Computed values

1. monoclinic Ni₂Fe₂Pd₃ in Cm, No. 8: PBEsol magnetic moment 1.12 μB per atom
2. PtAg3 in Pm-3m, Sb substituting for Ag, 1 in 24: r2SCAN substitution energy -0.58 eV